DFT results

compound, symmetry, case, method, remark, substitutional energy [eV]
Al2BGaP4, "Amm2, orthorhombic", "Pb on the Al site, site fraction 1/8", DFT (r2SCAN), -, 2.98
Cd5MgTe7Zn, "R3m, rhombohedral", "Se on the Te site (site 5 of 7), site fraction 1/21", mBEEF, doubtful: it includes the strain energy of another functional's geometry, -0.35
Au2RhY, "P4/mmm, tetragonal", "Lu on the Y site, site fraction 1/8", DFT (PBEsol), -, -0.11
In2SnO5, Cmcm, "Ga substituting for In, 1 in 8", DFT (PBEsol), -, -0.40
Ge4Ni3TiY2, "P-4m2, tetragonal", "Pd on the Ni site (8-fold site), site fraction 1/12", DFT (PBEsol), -, -0.64
ordered In0.625Al0.375As, "Cm, monoclinic", "Ge on the Al site (site 2 of 3), site fraction 1/6", DFT (r2SCAN), -, 1.85
Cu2Zn10Zr, "P-1, triclinic", "Au on the Zn site (10-fold site), site fraction 1/20", SevenNet-0 (machine-learned potential), -, -0.57
Ga2Hf5Sb, "Fmmm, orthorhombic", "Sn on the Sb site, site fraction 1/4", DFT (r2SCAN), -, 0.57
Ta2W3S8Se2, P1, "V substituting for Ta (site 2 of 2), 1 in 4", r²SCAN+D3(BJ), -, 0.72
Ga5InSb6, "P2, monoclinic", "Si on the Sb site (next to 3 Ga and 1 In), site fraction 1/12", r²SCAN+D3(BJ), doubtful, 0.84
CuPS3, "P42/mnm, tetragonal", "Te on the S site (2-fold site), site fraction 1/24", hybrid DFT (HSE06), -, 0.78
Ra2CdBi2, C2/c, "Li substituting for Cd, 1 in 6", DFT (r2SCAN), -, -0.23
Al2Ti3Zn, "P4/mmm, tetragonal", "Si on the Al site, site fraction 1/18", DFT (PBEsol), -, -0.51
D019 Ti3In, P63/mmc, "Si substituting for In, 1 in 6", r²SCAN+SOC, -, -1.05
L12 TiPd3, Pm-3m, "Fe substituting for Ti, 1 in 8", hybrid DFT (HSE06), doubtful, 1.11
orthorhombic Pt3Si, -, "Cu on the Pt site (site 2 of 2), site fraction 1/24", r²SCAN+rVV10, doubtful: it includes the strain energy of another functional's geometry, 0.46
AsS2SiY4, "P2/m, monoclinic", "Sn on the Si site, site fraction 1/4", TM, doubtful: it includes the strain energy of another functional's geometry, 0.67
1T-titanium disulfide, "P-3m1, trigonal", "Cr on the Ti site, site fraction 1/9", r²SCAN+rVV10, -, 2.31
Ba2InSe5Y, "P21, monoclinic", "Bi on the Se site (next to 1 Y), site fraction 1/20", r²SCAN+D3(BJ)-ATM, doubtful: it includes the strain energy of another functional's geometry, 3.59
AlC2Ta2Zr, "P63/mmc, hexagonal", "Nb on the Zr site, site fraction 1/8", MS0, doubtful: it includes the strain energy of another functional's geometry, 0.73
ordered In0.875Al0.125As0.375Sb0.625, "P3m1, trigonal", "Sn on the Al site, site fraction 1/4", DFT (PBEsol), -, 0.52
CaPt2ScTi, "I-4m2, tetragonal", "Nb on the Sc site, site fraction 1/5", AM05, doubtful: it includes the strain energy of another functional's geometry, 1.25
Hf2VC3, I4/mmm, "B substituting for C (next to 2 Hf and 4 V), 1 in 15", DFT (PBEsol), -, 0.08
Pb3SnS4, Pmn21, "N substituting for S (site 2 of 3), 1 in 16", MACE-MPA-0 (machine-learned potential), -, 2.60
Sc5CCl8, C2/m, "N substituting for Cl (site 2 of 4), 1 in 16", DFT (PBEsol), -, 1.50
AgCaZn4, "F-43m, cubic", "Zr on the Ca site, site fraction 1/4", WC, doubtful: it includes the strain energy of another functional's geometry, 0.42
MgO4Ti2, "R3m, rhombohedral", "S on the O site (site 4 of 4), site fraction 1/16", MACE-MPA-0 (machine-learned potential), -, 4.04
Al3Cu2Hf3Rh, "P31m, trigonal", "Ga on the Al site, site fraction 1/9", DFT (LDA), doubtful: it includes the strain energy of another functional's geometry, 0.03
orthorhombic-II hafnium oxide, -, "Ti on the Hf site, site fraction 1/16", DFT (PBEsol), -, 1.84
purple plague (AuAl2), -, "Ga on the Al site, site fraction 1/16", DFT (r2SCAN), -, 0.41
tetragonal yttrium niobate, "I41/a, tetragonal", "Sb on the Y site, site fraction 1/8", DFT (r2SCAN), doubtful: the cell's symmetry or starting geometry may have kept it from a lower structure, 7.98
NbPdSi, Pnma, "Pt substituting for Pd, 1 in 8", optB88-vdW, doubtful: it includes the strain energy of another functional's geometry, -0.40